First-principles data

According to DFT-r2SCAN, an O atom (bonded to 1 Ga and 2 Zn; 3.94 Å from the defect) at an O vacancy holding one H (charge -1; as H on metal; the missing O was bonded to 2 Ga and 1 Zn; nearest metals Zn at 1.7 Å, Ga at 1.9 Å, Zn at 2.5 Å, Zn at 3.0 Å and Ga at 3.1 Å) in amorphous gallium-zinc oxide (1:1 Ga:Zn) (remark: not checked against measurements; a learned potential made the glass; metals trap two of the electrons; includes a lasting rearrangement of the glass; without the cell's charged background, about 0.2 eV higher per unit of positive charge; with the core hole its sign may differ) has an initial-state oxygen 1s core-electron binding energy minus its mean value in the film without defects of 0.14 eV and an O 1s binding energy shift in the initial-state approximation, relative to the same atom without the defect of 0.15 eV.
According to RPBE, a 6-atom Nb cluster on bare TiC(100) (lowest form found, unreacted with the surface) (remark: the same calculation in r2SCAN+rVV10 missed its lab check; rests on an intact structure that is metastable against reacting with the surface) has a fragmentation energy, N → 3 + 3 atoms, both fragments adsorbed of 1.59 eV.
At the DFT-r2SCAN level, an In atom (bonded to 6 O; 2.93 Å from the defect) at interstitial H (charge +1; as a hydroxyl; nearest metals In at 2.4 Å, In at 2.6 Å, In at 2.6 Å, In at 2.8 Å and In at 2.9 Å) in amorphous indium-gallium oxide (3:1 In:Ga) (remark: not checked against measurements; a learned potential made the glass; without the cell's charged background, about 0.2 eV higher per unit of positive charge; with the core hole its sign may differ) shows an initial-state indium 1s core-electron binding energy minus its mean value in the film without defects of 0.06 eV and an In 1s binding energy shift in the initial-state approximation, relative to the same atom without the defect of 0.19 eV.
At the rev-vdW-DF2 level, an ordered monolayer of the sulfonic acid C8H18O3S (R-SO3H → RSO3* + H*, R = octyl, H* on a surface anion) on pristine (10-10) face of GaN (2.43 molecules/nm², 2 per cell) (remark: not checked against measurements) shows an average reaction energy per adsorbate (uncoated surface and gas as reference, negative = favourable) of -4.29 eV and a ΔE_rxn per unit area (vs uncoated surface + gas, negative if exothermic) of -10.4 eV/nm².
According to HSE06 ΔSCF on r²SCAN+rVV10 geometries, a surface Hf atom (bonded to 6 O, and to O of the adsorbate; 1.9 Å below the adsorbate-free surface's top heavy atom; one of 2 alike) beside the adsorbed product of the step Cr(CO)6 → Cr(CO)5* + CO on hydroxylated m-HfO2(-111) with terminal and bridging OH coverages of 2.3 and 2.3 nm⁻² (θ = 0.76 nm⁻²) (remark: its lab check passed, but had no case like this; the product may have lower forms; less sure, as electrons probably drifted into a level that the hole pulls down; less sure for a transition metal in a compound) has an EB(Hf 4f7/2) − EB(substrate Hf 4f7/2) of 0.18 eV.
At the DFT-r2SCAN level, a defect pair of a Hf-on-Y substitution and a vacancy on the O sublattice in cubic yttrium sesquioxide (#206) (charge state -1, at the Y site coordinated by 6 O at 2.25–2.33 Å) (remark: such values missed their lab check, which had only other elements) shows a ΔEB(Y 3d) w.r.t. perfect bulk (initial-state approx., 1 atom, 4.5 Å from defect center) of -0.38 eV, a ΔEB(Y 3d) w.r.t. perfect bulk (initial-state approx., 1 atom, 4.6 Å from defect center) of -0.34 eV and a ΔEB(Y 3d) w.r.t. perfect bulk (initial-state approx., 1 atom, 4.8 Å from defect center) of -0.38 eV.
At the r²SCAN + T-matrix and Boltzmann transport level, a Pd-on-Zn substitution in wurtzite zinc monoxide (#186) (1 × 10^20 defects per cm^3, each with charge +1 and 3 unpaired electrons, no phonon scattering by free carriers) (remark: this method missed its lab check on dopants that give free carriers; the defect's scattering is probably a little low; leaves out scattering by the defect's spin or reorientation) shows a κL (⊥ c, 300 K) of 31.0 W/(m·K) and a lattice thermal conductivity along the c axis at 300 K of 34.2 W/(m·K).
At the LAK on r²SCAN geometries level, an H atom (neighbours In at 1.77 Å (which has 4 O), In at 2.30 Å (4 O); nearest O at 2.49 and 2.51 Å) at an O vacancy with one H 2.6 Å away (charge -1; as H on metal; the missing O was bonded to 2 In and 2 Zn; the metals nearest to the vacant site are Zn at 1.6 Å, In at 1.9 Å, In at 2.1 Å, Zn at 2.5 Å and Zn at 3.5 Å) in amorphous In-Ga-Zn oxide (In:Ga:Zn = 2:1:1) (remark: such values missed their lab check, which had only other elements; a learned potential made the glass; metals trap two of the electrons, and in HSE06 such forms are almost never as stable as charge +1) shows a ²H QCC (C_Q) of 0.065 MHz and a ηQ of 0.06.